First-principles data

With r2SCAN+rVV10, we obtain for the band of the rock of NH2 bonded to Si (2 modes per cell) at the reacting site before the step N-H* + SiMe3Cl → N-SiMe3* + HCl on (0001) surface of β-Si₃N₄ bearing 6.0 NH₂ and 6.0 NH per square nanometer (cell area 1.5 nm²) (remark: such values missed their lab check in r2SCAN+rVV10) a harmonic vibrational frequency of the band's lowest mode of 853 cm-1 and a harmonic vibrational frequency of the band's highest mode of 884 cm-1.
With r2SCAN with HSE06 band edges + a polaron self-interaction correction, we obtain for a Hf-for-Ga substitution (Hf_Ga) in gallium monophosphide (GaP) (remark: spin-orbit coupling matters here, and is left out; less sure for a partly filled d or f shell; a charge may not be stable; this method missed its lab check) a charge-state transition level (+1/0) referenced to the VBM of 1.49 eV and a charge-state transition level (+1/0) under the CBM of 0.77 eV.
Calculations on bcc W(100) roughened by a two-layer-high mound of about one monolayer of its own atoms (in-plane cell area 161 Å²) with PBEsol+SOC + Boltzmann transport (remark: the same calculation in r2SCAN missed its lab check; the bare face reconstructs in this cell) yield a diffusivity of surface scattering, 1 - p (0 if perfectly specular) of 0.823 and an excess resistivity × film thickness per surface, thick-film limit of 16.63 μΩ cm nm.
With r2SCAN meta-GGA, we obtain for interstitial H in a-InGaZnO₄ at a reduced density of 4.75 g/cm³ (q = +1, hydroxyl with O–Ga = 1.81 Å and O–Zn = 1.98 Å, next O at 2.37 Å from H) (remark: a learned potential made the glass; this method's wavenumbers just missed their lab check) an O-H stretching mode frequency (harmonic) of 3732 cm-1, a R_O-H of 0.966 Å and a net Bader charge of H of 0.62 e.
With r2SCAN+rVV10, we obtain for the reaction Ru(dmbd)(CO)3 → Ru(dmbd)(CO)2* + CO (Ru(dmbd)(CO)3 = tricarbonyl(2,3-dimethylbutadiene)ruthenium) at a full inhibitor layer of acetic acid (bound by AcOH + OH* → C2H3O2* + H2O; 0.7 per nm²) on methylated amorphous SiO₂ with 2.8 Si-CH₃/nm² and 1.4 OH/nm² (model of SiOCH) (1.45 nm² supercell) (remark: an unconfirmed saddle; one patch of a glass that a learned potential made; the slab may have a lower form) a Bader charge on the reacting O atom in the transition state of -1.67 e, a Bader charge on the reacting Ru atom in the transition state of 0.85 e and a Bader charge on the reacting C atom in the transition state of 1.13 e.
Calculations on the removal of one surface atom as H2O(g) on initially bare rutile TiO2(110), after adsorbing 5.2 HBr per nm² (1.15 nm² cell) with RPBE//r2SCAN+rVV10 (remark: not checked against measurements; an upper bound; sensitive to the slab's thickness) yield an energy of removal at the most favourable site found, using surface ligands where any are needed of 1.08 eV.
Calculations on the elementary step CH₃C* → CH₃* + C* on the Si-terminated (111) surface of C54-TiSi₂ with optB88-vdW//rev-vdW-DF2 (remark: not checked against measurements; the surface itself rearranges) yield a ΔE_rxn (species adsorbed separately) of -0.10 eV.
With RPBE//rev-vdW-DF2, we obtain for CH₃C(O)NCH* → CH₃C(O)NC* + H* on Co(0001) (remark: not checked against measurements) a ΔE_rxn (species adsorbed separately) of -0.44 eV.